First-principles data

crystal; system; theory; relative total energy (P63/m phase taken as zero) [meV per atom]
β-silicon nitride; initial structure: P63; PET-MAD-S 1.6+D3(BJ) (machine-learned potential); 0.00